DFT results

Task: estimate the r2SCAN meta-GGA result for PbY2O2 (space group I4/mmm).
Answer: DOS at the Fermi level 0.24 per eV per atom

Q: What does r2SCAN meta-GGA give for BaAg6Al4 (space group No. 187)?
A: The DOS at the Fermi level is 0.42 per eV per atom.

Q: What does r2SCAN meta-GGA give for SrAu6In4 (space group P-6)?
A: The DOS at the Fermi level is 0.40 per eV per atom.

Q: What does r2SCAN meta-GGA give for Sm-type yttrium?
A: The DOS at the Fermi level is 0.78 per eV per atom.

Q: What does r2SCAN meta-GGA give for Cu7Au3Ga4 (space group No. 12)?
A: The DOS at the Fermi level is 0.28 per eV per atom.

Q: What does r2SCAN meta-GGA give for Ca3AuN (space group No. 62)?
A: The DOS at the Fermi level is 0.53 per eV per atom.

Q: What does r2SCAN meta-GGA give for Sc3Pd2 (space group No. 123)?
A: The DOS at the Fermi level is 0.66 per eV per atom.

Q: What does r2SCAN meta-GGA give for TaNb14Au (space group No. 123)?
A: The DOS at the Fermi level is 0.90 per eV per atom.